DFT results

HfTiNbPd [P4mm], (110)-oriented surface, 6.9 Å thick film
functional: HSE06
calculated electronic band gap: 0.00 eV

Pd2NiAu3Sn6 [C2/m]
functional: r²SCAN
shortest nearest-neighbor distance: 2.615 Å

Sc2TiAs3 [I4/mmm], (110)-oriented surface, 8.0 Å thick film
functional: PBEsol
D(E) averaged from about 0.2 eV below to about 0.2 eV above EF: 0.376 states/eV per atom

Gd2V2O7 [P-1], neutral v_V defect (4-fold site), 44-atom supercell
functional: r2SCAN0
remark: not the ground state; doubtful
calculated largest eigenvalue gap in the neighborhood of the Fermi level: 3.346 eV

TiPtAu [I4mm], (110)-oriented surface, 7.1 Å thick film
functional: HSE06
work function φ: 4.78 eV

Ti2MoNi [P4/mmm], (110)-oriented surface, 6.6 Å thick film
functional: PBEsol
work function φ: 4.43 eV

Pb8Sn2S8TeSe [Amm2]
functional: revTPSS
remark: doubtful: it includes the strain energy of another functional's geometry
formation energy referenced to the I4mm phases of Pb4SnS4Se and Pb4SnS4Te: 8.203 meV atom⁻¹

CaRh2Ge2 [P4/nmm], (100)-oriented surface, 6.3 Å thick film
functional: HSE06
D(E) averaged from about 0.2 eV below to about 0.2 eV above EF: 0.389 states/eV per atom

W2SeTe3 [P2/m], isolated sheet, 1 monolayer
functional: r2SCAN+rVV10
effective mass of electrons: 0.35 m_0

In2Ga5Sb7 [I-4m2], Cd substituting for Ga (site 1 of 3), 1 in 10
functional: r²SCAN
substitution energy E_sub: 0.61 eV

Ga3SiCN3 [Pm], neutral Si_i defect, 32-site supercell, all Δμ = 0 relative to the elemental phases
functional: LDA
remark: doubtful: it includes the strain energy of another functional's geometry
energy of formation: 7.72 eV

MgRuAs [P4/nmm], Co substituting for Ru, 1 in 8
functional: HSEsol
D(E) averaged from about 0.4 eV below to about 0.4 eV above EF: 0.367 states/eV per atom